Calculated properties

A substitutional N impurity at the O site in karelianite (V2O3) (1 of 24 replaced) was studied in DFT (PBEsol), where its density of states within about 0.4 eV of the Fermi level equals 0.523 states/eV per atom, its spin polarisation near the Fermi level equals 31.90 %, its net spin moment of the cell equals 16.99 μB and its largest spin moment on one atom equals 0.935 μB. A neutral Se vacancy (site 1 of 6) in TaWMoSe6 (Cm) (27-atom cell) was studied in HSE12, where its density of states within about 0.4 eV of the Fermi level equals 0.211 states/eV per atom. Within DFT-LDA, a (001)-oriented cubic Y2C surface (Fd-3m, #227) (film thickness 5.1 Å) is found to have a density of states within about 0.2 eV of the Fermi level of 0.894 states/eV per atom. a (010)-oriented monoclinic SnBi2FeO6 surface (P2_1/c, #14) (film thickness 6.0 Å) was studied in DFT (PBEsol), where its ionization energy equals 4.0 eV. VIr3 (Pm-3m) was studied in SOGGA, where its calculated band gap equals 0.0 eV. HfPdGa2 (Pnma) was studied in DFT (PBEsol), where its shear modulus (Hill average) equals 73.03 GPa, its Young's modulus (Hill average) equals 187.2 GPa, its Poisson's ratio (Hill average) equals 0.282, its longitudinal speed of sound in a polycrystal equals 4.688 km/s, its transverse speed of sound in a polycrystal equals 2.584 km/s and its elastic Debye temperature equals 339.5 K. a (110)-oriented tetragonal ordered Mg0.75Zn0.25Au surface (P4/mmm, #123) (film thickness 11.5 Å) was studied in rev-vdW-DF2, where its work function equals 4.5 eV. Within r2SCAN meta-GGA, Na substituting for Sr in SrScAs (I4/mmm) (1 in 10) is found to have a lattice constant a of 4.414 Å, a lattice constant c of 16.00 Å, a mean distance from the doped site to its 13 nearest neighbours of 3.545 Å and a change in volume per atom of -0.841 %. The neutral F vacancy (site 3 of 3) in triclinic CuCs3F6 (P-1, #2) (simulation box of 30 atoms) was studied in r2SCAN+D4, where its net spin moment of the cell equals 5 μB and its largest spin moment on one atom equals 1.219 μB. Within BEEF-vdW, a slab model of the (10-11) surface of Ni7Nb6 (ca. 8 Å thick) is found to have a work function of 4.3 eV. CaSeO3 (P21/c) was studied in HSE06 hybrid DFT, where its lattice constant a equals 6.462 Å, its lattice constant b equals 6.800 Å and its lattice constant c equals 8.190 Å. A neutral Sc-on-Al antisite in cubic Al2Sc6CN (Fm-3m, #225) (40 atoms per supercell, pure elements as reference) was studied in HSE06 hybrid DFT (remark: doubtful: it includes the strain energy of another functional's geometry), where its formation energy equals 3.4 eV. Cu2Sb-type AlMnGe was studied in MS-B86bl, where its density of states within about 0.4 eV of the Fermi level equals 0.372 states/eV per atom, its spin polarisation near the Fermi level equals -12.32 % and its largest spin moment on one atom equals 1.969 μB. In the lab, AlMnGe (P4/nmm) shows an ordered moment of 1.7 μB (Cu2Sb type, for Mn, M(I) site). orthorhombic ZnHg2S3 (Cmc2_1, #36) was studied in r2SCAN+D3(BJ)+SOC, where its hole mass (harmonic mean over directions) equals 0.243 m_e. The neutral P vacancy (next to 3 Cu) in hexagonal CuCoSr2P2 (P-6m2, #187) (simulation box of 24 atoms) was studied in DFT (PBEsol), where its density of states within about 0.4 eV of the Fermi level equals 0.622 states/eV per atom, its spin polarisation near the Fermi level equals -20.96 % and its largest spin moment on one atom equals 0.645 μB. tetragonal PbMn4Sc4Si3 (I4mm, #107) was studied in r2SCAN+rVV10, where its volume equals 18 Å³/atom. Within HSE06 hybrid DFT, a (110)-oriented tetragonal AgCoZr4 surface (P4/mmm, #123) (film thickness 6.8 Å) is found to have a calculated band gap of 0.0 eV. The neutral In vacancy in monoclinic InAgSeO5 (C2/c, #15) (simulation box of 32 atoms) was studied in B1WC, where its calculated widest gap near the Fermi level equals 0.836 eV, its calculated gap between filled and empty levels equals 0.000 eV, its net spin moment of the cell equals 1.002 μB and its largest spin moment on one atom equals 0.507 μB. Within MEAM (force field), tetragonal Co3Cr (I4/mmm, #139) is found to have a lowest optical phonon at the zone centre (negative if imaginary) of 169.5 cm⁻¹. Within DFT (PBEsol), θ-Al2Cu (I4/mcm) is found to have a density of states within about 0.4 eV of the Fermi level of 0.342 states/eV per atom. A substitutional Sb impurity at the Sn site (next to 1 Ge, 1 Si and 2 Sn) in monoclinic ordered Sn0.375Ge0.375Si0.25 (Pm, #6) (1 of 12 replaced) was studied in PET-MAD-S 1.6 (machine-learned potential), where its substitution energy equals 0.1 eV. Within r2SCAN meta-GGA, a substitutional Ti impurity at the Ta site in rhombohedral BiTaLi2O6 (R3, #146) (1 of 4 replaced) is found to have a net spin moment of the cell of 1 μB and a largest spin moment on one atom of 0.231 μB. Within HSE06 hybrid DFT, the neutral La vacancy in a sheet of LaTe2S (simulation box of 32 atoms) is found to have a density of states within about 0.4 eV of the Fermi level of 0.260 states/eV per atom. A substitutional Br impurity at the Ge site (4-fold site) in rhombohedral Al6Ge5 (R-3c, #167) (1 of 20 replaced) was studied in DFT (PBEsol), where its calculated gap between filled and empty levels equals 0.000 eV. Within HSE06 hybrid DFT, a (110)-oriented tetragonal ZnLaCa surface (I4mm, #107) (film thickness 5.1 Å) (remark: doubtful: it includes the strain energy of another functional's geometry) is found to have a surface energy of 0.7 J/m2. Within BLYP, a substitutional Y impurity at the Sc site (site 3 of 4) in monoclinic Ga3Sc5 (C2/m, #12) (1 of 20 replaced) (remark: doubtful: it includes the strain energy of another functional's geometry) is found to have a substitution energy of 0.0 eV. Within r2SCAN+D3(BJ), a (11-20)-oriented rhombohedral ordered Rb0.5Na0.5HgBr3 surface (R-3, #148) (film thickness 10.7 Å) is found to have an ionization energy of 7.1 eV. Within HSE06 hybrid DFT, the (110) surface of InAl2As3 (Cmc21) (12.3 Å film) is found to have a calculated band gap of 2.1 eV. Within DFT-LDA, a (001) film of La4GeSb (about 9 Å thick (on the ordered crystal's own axes), with As for the outermost Sb) is found to have a density of states within about 0.2 eV of the Fermi level of 1.553 states/eV per atom. Within PET-MAD-S 1.6 (machine-learned potential), BeZnCd4Te6 (Cm) is found to have a transverse speed of sound in a polycrystal of 1.744 km/s and an elastic Debye temperature of 184.2 K. The (11-20) surface of Cd4HgSTe4 (R3m) (4.5 Å film) was studied in DFT-LDA (remark: doubtful: it includes the strain energy of another functional's geometry), where its surface energy equals 0.3 J/m2. Within HSE06 hybrid DFT, the (010) surface of Ir2S3 (Pbcn) (6.0 Å film) (remark: doubtful: it includes the strain energy of another functional's geometry) is found to have a surface energy of 1.5 J/m2.